Calculated properties

CaIrPtSn4Sr in Amm2, biaxially strained by -1% in the (001) plane by PBEsol → volume 22.7 Å³/atom
AgBC4N4 in P-43m, -1.6% biaxial strain in the (001) plane by HSE12 → calculated band gap 6.53 eV
BaAg2Pd in Cmcm, +1.6% biaxial strain in the (100) plane by vdW-DF-cx → density of electronic states g(E) within roughly 0.2 eV on either side of the Fermi level 0.358 states/eV per atom
GePtSiTi2 in I4/m by PBEsol → volume 15.0 Å³/atom
BaO8Se2Tl2 in R-3m, +5.4% [0001]/[11-20] shear strain by r2SCAN (remark: doubtful) → harmonic average of the effective mass of holes over crystal directions 2.064 m₀
Cl6Rb2ScTl in P4/mmm, fixed Cs2TlScCl6 cell by rev-vdW-DF2 → calculated band gap 0.00 eV
Hf3ZrSb2As2 in P-3m1, +3% biaxial strain in the (10-10) plane by PET-OMAD-S (machine-learned potential) → volume 21.9 Å³/atom
HgPb2S5Sn2 in Cm, biaxially strained by +1.5% in the (001) plane by PBEsol (remark: doubtful: the gap is so narrow that the bands may be inverted) → harmonic average of the effective mass of holes over crystal directions 0.246 m₀
AlGaInP3 in I4mm, fixed InGaAlAs3 cell by vdW-DF-cx → density of electronic states g(E) within roughly 0.2 eV on either side of the Fermi level 0.356 states/eV per atom
beta-oxygen (O), biaxially strained by -1% in the (0001) plane by HSE06+D3 → calculated band gap 4.23 eV
GeMnSe4 in C2/m, spin polarization neglected by rVV10 → volume 21.2 Å³/atom
HfO2TiZr2 in P1 by PBEsol → volume 14.6 Å³/atom